Ta3N2S (P63/mmc, No. 194) | DFT (PBEsol) | volume 12.0 Å³ per atom
Sn4SiGe5 (R3m, No. 160) | PET-OMAD-S (machine-learned potential) | Hill shear modulus 23.67 GPa | E_VRH 61.62 GPa | elastic modulus C11 83.95 GPa | elastic modulus C12 33.47 GPa | elastic modulus C13 33.17 GPa | elastic modulus C33 100.4 GPa
strontium stannate (Cmcm, No. 63) | HISS (remark: without LO-TO splitting) | highest phonon wavenumber at q = 0 (without LO–TO splitting) 727 cm-1
Ga5P4As (I-4m2) | r2SCAN meta-GGA | volume 20.7 Å³ per atom
SrLa2S2F4 (I4/mmm), +1% biaxial strain in the (001) plane, other dimensions held | PET-MAD-S 1.6 (machine-learned potential) | softest optical mode frequency at q = 0 (negative if unstable) 67.23 cm-1
Ir4In4AlB (C2/m, No. 12) | BEEF-vdW | volume 17.4 Å³ per atom
FeCo4 (I4/m) | DFT (PBEsol) | volume 10.6 Å³ per atom
barium hexafluorosilicate (R-3m, No. 166) | PET-MAD-S 1.6 (machine-learned potential) (remark: without LO-TO splitting) | highest phonon wavenumber at q = 0 (without LO–TO splitting) 704 cm-1
SnGe2Si5 (Pmm2, No. 25) | DFT-LDA | softest optical mode frequency at q = 0 (negative if unstable) 66.47 cm-1
LiBaInSb2 (I-4m2) | LAK (remark: doubtful: it includes the strain energy of another functional's geometry) | heat of formation -0.73 eV per atom
Cu2ZnSnSe2S2 (Pmn21, No. 31) | DFT (PBEsol) | volume 21.0 Å³ per atom
SrGeSSe (P4/mmm, No. 123) | r2SCAN meta-GGA | harmonic mean of the directional hole effective masses 0.124 m0
Ba3MgO (Pm-3m) | DFT (PBEsol) | incompressibility 30 GPa
Ba2RuRhGe2 (P-4m2, No. 115) | DFT (PBEsol) (remark: doubtful) | ab-plane electron-phonon resistivity at 300 K 58.34 μΩ-cm | phonon-limited electrical resistivity ρc at 300 K 90.02 μΩ-cm | e-ph coupling constant 0.418 | conduction-electron mean free path at 300 K 3.868 nm
SrIrZn2 (R3m), -4.5% biaxial strain in the (0001) plane | HSE06 hybrid DFT | softest optical mode frequency at q = 0 (negative if unstable) 52.17 cm-1
TiSnO4 (I-4m2, No. 119), +3% (001) biaxial strain | M08-HX | calculated bandgap 7.18 eV